First-principles data

Compound; Space group; System; Theory; Remark; Result
Si-O bond rupture in the Si(CH2CH2CF3)(OH)2-OSiH3 model cluster by water in aqueous solution, representing a low-k film or a silane monolayer; -; pure water, 3 explicit water molecules added, via the associative pathway; ωB97M-V/SMD//B3LYP-D4; this method missed its lab check; "Gibbs energy of activation at 25 °C taken as the largest increase from the reactants or any preceding minimum 103.9 kJ mol⁻¹; log10(k_Eyring/s⁻¹) per bond at 25 °C in pure water -5.4"
amorphous oxide with a metal composition of In:Ga:Zn = 2:1:3; -; O atom (bonded to 4 Zn at 1.98 to 2.10 Å), quenched, defect-free, sample ID 4; r2SCAN; "such values missed their lab check; a learned potential made the glass"; "¹⁷O quadrupolar coupling constant C_Q -3.29 MHz; EFG asymmetry parameter η 0.49"
HfN/o-Hf0.5Zr0.5O2/HfN stack in short circuit ((001)-oriented Pca2_1 film, Hf-terminated (111) electrodes); -; 8 cation planes thick, ordered alloy, rock-salt HfN strained to fit the film, abrupt single-domain model, polarization counted from cubic fluorite, polarized from bottom to top, with one O moved from the film's outermost layer into the electrode at the top interface, one per 79 Å², neutral cell, planes counted from the interface that the polarization points away from; r2SCAN+rVV10; "not checked against measurements; the electrode is strained by up to 5.3%; the film became distorted at an interface"; "average Bader charge of the cations in cation plane 7 2.41 e; average Bader charge of the cations in cation plane 8 1.87 e"
cyclo[CH(SiH3)CHCHCHCH](ads) on Mo5Si3(110), Si-terminated; -; -; r2SCAN+rVV10//rev-vdW-DF2; "the same calculation in rev-vdW-DF2 missed its lab check; some starts fell apart, so it may be short-lived"; "chemisorption or physisorption energy (negative if bound) -1.96 eV; formation energy relative to SiH4(g), CH4(g) and H2(g) 4.81 eV"
MoF6 adsorbed on Mo(110) precovered with 14.3 Al per nm²; -; 1.12 nm² cell; rev-vdW-DF2; an adsorbed state may be short-lived; "Bader charge on the adsorbate (net) -2.58 e; ΔΦ (after minus before adsorption) 0.81 eV; largest harmonic frequency of the adsorbed species 652 cm⁻¹"
monoclinic HfO2; P21/c; complex formed by a substitutional barium impurity at the hafnium site and the fluorine interstitial, charge 0, spin 1/2, about C1 symmetry, nucleus: O with 2 Hf at 2.08 to 2.23 Å, 1 O at 2.33 Å and 1 Ba at 2.43 Å, with the most spin; r2SCAN on HSE06 geometries; "a lower, rearranged state exists; in a test radical the isotropic part was over 25% off the all-electron value"; "¹⁷O isotropic hyperfine coupling constant -86.1 MHz; axial component of the ¹⁷O hyperfine tensor, (A∥ − A_iso)/2 -101 MHz"
α-cristobalite SiO2(101) surface with 4.9 single silanol groups per nm²; -; band of the symmetric C-H stretch of CH3 bonded to Si (3 modes per cell) at the reacting site before the step O-SiMe3* + SiCl4 → O-SiCl3* + SiMe3Cl (earlier: SiMe3(NMe2) binds at O-H and loses NMe2 as HNMe2), supercell cross-section 1.6 nm²; PBEsol; such values missed their lab check in r2SCAN+rVV10; harmonic vibrational frequency (intensity-weighted average) 2945 cm⁻¹
the aqueous conversion of [Ce(C4H5O6)(H2O)6]²⁺ (square antiprismatic, doublet, ligand bound by 1 alcohol OH and 1 carboxyl O, protonated at alcohol O, carboxyl O and coordinated alcohol O) to [Ce(C4H5O6)(H2O)6]²⁺ (capped square antiprismatic, doublet, ligand bound by 2 alcohol OH and 1 carboxyl O, protonated at carboxyl O and coordinated alcohol O ×2); -; ligand, in any protonation state: L-tartrate; ωB97M-V/SMD//B3LYP-D4 with no outer waters; not checked against measurements; standard-state Gibbs free energy change (25 °C) 2.0 kJ mol⁻¹
OH–Si(111) with one OH on every atop site; -; "band of the rock of CH3 bonded to Si (mixed with the antisymmetric Si-C stretch of CH3 bonded to Si; the 2nd highest in wavenumber of 3 such; 2 modes per cell) at the reacting site after the step O-H* + SiMe3(NMe2) → O-SiMe3* + HNMe2, supercell cross-section 1.2 nm²"; rev-vdW-DF2; "an idealized termination; the product may have lower forms"; harmonic vibrational frequency (intensity-weighted average) 745 cm⁻¹
zinc blende BAs; -; interstitial carbon (C_{i}) diffusion, path: the lowest for long-range travel, charge -2; PBEsol; "an unconfirmed saddle; not checked against measurements"; "lowest principal value of the migration dipole tensor, P_saddle − ⟨P_ground⟩ with the ground state averaged over its orientations (positive when it dilates the lattice) -10.6 eV; middle eigenvalue of ΔP = P_saddle − ⟨P_ground state⟩, with ⟨ ⟩ the average over orientations (positive for lattice expansion) 0.5 eV; largest principal value of the saddle-point elastic dipole tensor relative to the orientationally averaged ground-state dipole tensor (positive for lattice expansion) 10.6 eV"
ZrSi2; Cmcm; O migration by the interstitial mechanism, at the highest saddle for diffusion in three dimensions, O next to 1 Si and 2 Zr; r2SCAN; -; "d_min(O-Si) 1.65 Å; d_min(O-Zr) 2.11 Å; shortest distance from O to any Si site of the undistorted host lattice 1.31 Å; site-to-site distance d for the O jump 1.69 Å"
gaseous La(NMe2)3; -; name: tris(dimethylamido)lanthanum; r2SCAN-D4//ωB97X-D3(BJ); not checked against measurements; "vertical ionization potential 6.25 eV; adiabatic IP 6.24 eV; vertical electron affinity 0.32 eV; adiabatic electron affinity Eea 0.45 eV; anion VDE 0.50 eV"
Hf0.5Zr0.5O2 in the polar orthorhombic phase (space group Pca2_1, No. 29) with uncompensated V_O on 1.56% of O sites; -; (001) layer under equibiaxial strain of 0%, one Hf16Zr16O63 special quasi-random cell, domain-wall-free polarization reversal through the tetragonal phase; r2SCAN+rVV10; -; "anion switching displacement relative to the cations (mean) 0.592 Å; effective charge of an anion over its travel -1.96 e"
step CH3CH2OH* → CH3CH2O* + H* on p-cymene-precovered Ru(0001) (0.6 p-cymene/nm²); -; 1.59 nm² cell, cymene: p-cymene; r2SCAN+rVV10//rev-vdW-DF2; the same calculation in rev-vdW-DF2 missed its lab check on clean surfaces' barriers; "Ea from the adsorbed reactant 0.54 eV; activation energy of the reverse reaction from the separately adsorbed products 1.32 eV"
elementary step SiFN(CH3)2* → N(CH3)2* + SiF* over Si/Ti-terminated C54-TiSi2(131) with lattice axes ordered a < b < c; -; -; RPBE//rev-vdW-DF2; -; Ea from the adsorbed reactant 0.32 eV
the gas-phase protolysis MoCl2I2 + HI → MoClI3 + HCl; -; -; transition-state theory with Eckart tunneling on CCSD(T)//ωB97X-D3(BJ); "the same calculation in ωB97M-V missed its lab check on rates; part of the path wasn't followed, so the barrier may be higher; its basis overbinds saddles with such heavy atoms, so the barrier is probably too low"; "log₁₀[k∞(100 °C)/(cm³ molec⁻¹ s⁻¹)] -18.8; log₁₀[k∞(200 °C)/(cm³ molec⁻¹ s⁻¹)] -17.7; log₁₀[k∞(300 °C)/(cm³ molec⁻¹ s⁻¹)] -16.9; log₁₀[k∞(400 °C)/(cm³ molec⁻¹ s⁻¹)] -16.3"
N2O adsorbed on the Rh(111) surface with 1.9 preadsorbed EtCp ligands per nm²; -; cell cross-section 1.57 nm^2; rev-vdW-DF2; this method missed its lab check on clean surfaces; chemisorption or physisorption energy (negative if bound) -0.85 eV
MoF2(ads) → MoF(ads) + F(ads) on tetragonal MoSi2(110) (Mo/Si termination); -; -; r2SCAN+rVV10//rev-vdW-DF2; this method puts whole depositions too far uphill; ΔrE for separately adsorbed species 0.55 eV
Mo(110)/w-Zn0.67Mg0.33O(0001)/Mo(110) capacitor in short circuit; -; 8 ML (cation planes), zigzag-chain ordering of the minority cation, bcc Mo coherently strained to the film, one domain; r2SCAN+rVV10; "not checked against measurements; the electrode is strained by up to 5.3%; an interface reacted"; through-thickness strain in the middle of the film relative to bulk strained to the same in-plane lattice 0.3 %
Ni_6 cluster supported on a MoTe2 monolayer; -; no chemical reaction with the support; r2SCAN+rVV10; "this method missed its lab check; an atom lies within the surface; rests on an intact structure that is metastable against reacting with the surface; the flat form isn't level"; energy of the non-flat (heaped or upright) geometry referenced to the flat-lying geometry -1.04 eV
TiC; Fm-3m; antimony interstitial; PBEsol on r2SCAN geometries; "not checked against measurements; it pushes an atom of C off its site"; solution energy of Sb relative to bulk Sb 9.05 eV
amorphous oxide with a metal composition of In:Ga:Zn = 1:4:1; -; "Zn atom (with a share of the trapped electrons; neighbours O at 2.06, 2.16, 2.21, 2.22 and 2.41 Å; nearest metal Ga at 2.56 Å; 5.58 Å from the defect) at interstitial H (charge -1; as a hydroxyl; nearest metals Ga at 2.4 Å, Ga at 2.6 Å, Zn at 2.7 Å, Ga at 2.8 Å and In at 3.0 Å)"; LAK on r2SCAN geometries; "such values missed their lab check; a learned potential made the glass; it may ionize in a larger cell; metals trap two of the electrons, and in HSE06 such forms are almost never as stable as charge +1"; "C_Q (e²qQ/h) of ⁶⁷Zn -9.0 MHz; EFG asymmetry parameter η 0.77"
excess chlorine atom in a-Ti37Al27C36; -; in one cell, at the most stable site, with nearby atoms Al 2.30, Ti 2.41, Ti 2.57, Ti 2.71 Å away, without zero-point energy; r2SCAN; "not checked against measurements; the glass itself settled at a site, which makes this unsure; a most stable site has a host atom moved to another place, and a lower one may have been missed; a learned potential made the glass"; ΔE_sol per atom from Cl2(g) at the lowest-energy site -1.16 eV
amorphous InGaZnO4 with 6.9 OH groups/nm²; -; "N atom (in C4H13N2OTi; bonded to 2 C and Ti) of the adsorbed product of the step O-Ti(NMe2)3* + H2O → O-Ti(NMe2)2(OH)* + HNMe2 (earlier: Ti(NMe2)4 binds at O-H and loses NMe2 as HNMe2), coverage 0.86 × 10¹⁴ cm⁻²"; PBEsol ΔSCF on r2SCAN+rVV10 geometries; "its lab check passed, but had no case like this; one small patch, and a learned potential made the glass; the surface is metastable, as it has a lower form; the product may have lower forms"; N 1s binding energy (referenced to the vacuum level of the adsorbate-free surface, calibrated to one measured line) 402.82 eV